First-principles data

RPBE//rev-vdW-DF2 gives the dissociation of adsorbed CH3CC into adsorbed CH2CC and H on Ru(10-11) an activation barrier from the adsorbed reactant of 0.86 eV.
rev-vdW-DF2 gives Cp(ads) → cyclo[CCHCHCHCH](ads) + H(ads) on the Rh(111) surface (remark: this method missed its lab check) an activation barrier from the adsorbed reactant of 1.13 eV.
r²SCAN+rVV10//rev-vdW-DF2 gives the reaction MoH2Cp2* → MoH2(Cp)* + (Cp)* on Mo(110) precovered with 6.8 O per nm² (1.75 nm² cell) (remark: the same calculation in rev-vdW-DF2 missed its lab check on clean surfaces' barriers) an activation barrier from the adsorbed reactant of 0.06 eV and an energy of the transition state relative to the gas-phase reactant of -3.32 eV.
rev-vdW-DF2 predicts that the dissociation of adsorbed SiHCl2 into adsorbed SiCl2 and H on Ir(111) (remark: this method missed its lab check; the saddle is mainly another motion than the bond's breaking) has an activation barrier from the adsorbed reactant of 0.10 eV.
RPBE//rev-vdW-DF2 predicts that Zn–ligand bond cleavage in Zn(N(CH3)2)* to give Zn* + N(CH3)2* on W(110) has an activation barrier from the adsorbed reactant of 0.05 eV.
r²SCAN+rVV10//rev-vdW-DF2 gives SiF2* → SiF* + F* on Si-terminated C54-TiSi2(111) (17.6 preadsorbed Si/nm²) (1.36 nm² cell) (remark: the same calculation in rev-vdW-DF2 missed its lab check on clean surfaces' barriers; the surface itself rearranges; the layer rearranges into a lower form than its reference; the layer has a lower arrangement that the search missed; the barrier may be far too high, as the path may not begin at the reactant's lowest pose; the search may have missed a lower arrangement of the layer) an activation barrier from the adsorbed reactant of 1.55 eV and a reverse activation barrier from the separately adsorbed products of 1.33 eV.